compound, space group, system, functional, remark, result
amorphous InGaZnO4 (a-InGaZnO4), -, "O atom (bonded to 2 In and 1 Ga; 2.97 Å from the defect) at an O vacancy holding one H (charge +1; as H on metal; the missing O was bonded to 2 Ga and 1 Zn; nearest metals Ga at 1.8 Å, Zn at 2.0 Å, Ga at 2.8 Å, Zn at 3.2 Å and In at 3.3 Å)", LAK on r2SCAN geometries, such values missed their lab check; a learned potential made the glass, ¹⁷O quadrupole coupling C_Q (eQV_zz/h) 4.43 MHz
one K atom on free-standing monolayer GaSe with one Se vacancy in the upper face, -, -, RPBE on r2SCAN+rVV10 geometries, not checked against measurements; may not be converged, "top-to-bottom penetration barrier (Eb) from the as-landed adsorbed state 3.15 eV; through-sheet diffusion barrier from below, starting at the landing site 3.16 eV"
rhodium metal, Fm-3m, "strained along the (100) plane normal, no lateral cell relaxation", DFT (r2SCAN), "run without spin, though a magnetic state lies lower at the highest stress", true tensile stress at 1.2% strain 5.18 GPa; true tensile stress at 3% strain 12.2 GPa; true tensile stress at 6% strain 22.0 GPa; true tensile stress at 9% strain 29.6 GPa
α-quartz SiO2, P3221, "Sb on Si's site, net spin 0 μB at charge +1 and 1 μB at charge 0", DD-r2SCAN, -, "mass-weighted structural difference ΔQ = (Σ mi ΔR_i²)^½ between charge states +1 and 0 6.11 amu^½ Å; largest atom displacement on changing charge state, +1/0 0.74 Å"
nickel disilicide, -, "{100}-microfaceted close-packed step (A step) on the (111) surface, CaF₂ structure, non-reconstructed, from vicinal (112) with monolayer steps separated by 8.8 Å terraces, complete Si–Ni–Si sandwich on top, step-edge termination with the third lowest PBEsol energy midway between the Si-rich and Ni-rich limits, fewest neighbors on Ni (4), 1 fewer Si per edge repeat than bulk and terraces account for", r2SCAN+rVV10 on rescaled PBEsol geometries, "rough, as it depends on the slab's thickness; such dipoles came out smaller than the few measured ones", step-edge dipole p_step per unit cell along the step (positive if the work function drops) 0.078 D
Σ59(7-13)[11-2] symmetrical tilt boundary in an fcc Ag bicrystal, -, -, DFT (r2SCAN), -, r_max of interstitial sites (site centre to nearest nucleus) 2.35 Å
beta-silicon nitride, -, "silicon–nitrogen divacancy, charge +1, spin 1, on the N site with 3 Si at a mean 1.73 Å, about C1 symmetry, nucleus: Si with 4 N at 1.69 to 1.74 Å, 1.69 Å from the atom with the most spin", DD-PBE0 on HSE06 geometries, -, local spin population from Voronoi analysis 0.013 electrons
"freestanding ZrO2 membrane with (210) faces and 3 cation layers, derived from the antipolar orthorhombic Pbca polymorph", -, "indexing cell: 10.1 × 5.3 × 5.1 Å, adsorbates: none", one-shot HSE06 on r2SCAN+rVV10 orbitals and geometries, not checked against measurements, bulk energy of the parent phase with respect to monoclinic P21/c bulk 54.5 meV per cation
"Al-doped m-ZrO2 (space group P21/c), 6.25 cat.% Al, with 1.56% compensating and 1.56% uncompensated vacancies on the O sites", -, "stress-free, Zr30Al2O62 SQS supercell, one configuration", DFT (LDA), not checked against measurements, shortest axis of the pseudocubic unit cell 5.084 Å; intermediate-length cell edge in the pseudocubic setting 5.140 Å; pseudocubic long-axis length 5.228 Å
O + I system (two neutral atoms in free space), -, "ΔE = E_pair − ΣE_atom, lowest electronic state identified", scalar-relativistic LDA, not checked against measurements, interatomic potential energy U(r) at r = 1.1 Å 38.68 eV; interatomic potential energy U(r) at r = 1.2 Å 20.64 eV; interatomic potential energy U(r) at r = 1.3 Å 9.678 eV; interatomic potential energy U(r) at r = 1.4 Å 3.159 eV; interatomic potential energy U(r) at r = 1.5 Å -0.603 eV; interatomic potential energy U(r) at r = 1.6 Å -2.669 eV
CH3CHNCH3 on the Ru/Si-terminated CsCl-type RuSi(110) surface, -, -, rev-vdW-DF2, this method missed its lab check on binding energies, "ΔG of adsorption at 200 °C and a pressure of 10 Pa, harmonic adsorbate model 0.18 eV; ΔG of adsorption at 300 °C and a pressure of 10 Pa, harmonic adsorbate model 0.42 eV; ΔG of adsorption at 400 °C and a pressure of 10 Pa, harmonic adsorbate model 0.67 eV"
Ge, Fd-3m, "P on Ge's site at the perfect screw dislocation, Burgers vector 1/2⟨110⟩, line along ⟨110⟩, core structure: glide set, reconstructed with a double period, one defect per 16.1 Å of line", DFT (r2SCAN), "this method missed its lab check in Si; the clean core has a lower form, which was corrected for; the clean dislocation would itself be charged", binding energy to the dislocation in charge state +1 (positive = attractive) 0.19 eV